DFT results

a freestanding (110)-oriented tetragonal ZrO2 (P42/nmc) thin film with a thickness of 6 cation layers (indexed with a = 3.6 Å, b = 3.6 Å, c = 5.2 Å, O adatoms in a peroxo configuration, 2 per 26 Å² cell on each face) was studied in LDA on r2SCAN+rVV10 geometries (remark: not checked against measurements), where its surface formation energy (mean of both faces, relative to the crystal and free O2 at 0 K) equals 1.5 J/m^2, its relative energy ΔE taking the bulk m-phase (P21/c) and isolated O2 at 0 K as zero equals 473.0 meV per cation, its ΔE_bulk of the parent phase relative to the m-phase (P21/c) equals 54.7 meV per cation, its ΔE per O added as peroxide (from bare film + O2, ΔE < 0 favourable) equals -0.522 eV and its absolute value of the vacuum-level discontinuity across the film equals 0.01 eV.
Within r2SCAN+rVV10, an unsupported (110) nanosheet comprising 8 cationic layers of orthorhombic Pca21-HfO2 (clean slab with relaxed in-plane lattice vectors, areas from the initial (as-cut) cell, polar axis along [001]) (remark: not checked against measurements) is found to have a surface formation energy (mean of both faces) of 2.1 J/m^2, an E − E(bulk monoclinic P21/c) of 629.7 meV per cation, a ΔE_bulk of the parent phase relative to the m-phase (P21/c) of 44.8 meV per cation and an absolute value of the vacuum-level discontinuity across the film of 0.00 eV.
Within r2SCAN on r2SCAN+rVV10 geometries, a free-standing (111) film of 2 cation layers cut from monoclinic (P21/c) Hf0.5Zr0.5O2 (Hf and Zr in alternate planes, with 4 H2O taken up on each face per 49 Å² cell) (remark: the same calculation in r2SCAN+rVV10 missed its lab check) is found to have a surface formation energy (mean of both faces, relative to the crystal and free H2O at 0 K) of -0.2 J/m^2 and a reaction energy per H2O taken up by the bare film (negative if exothermic) of -1.205 eV.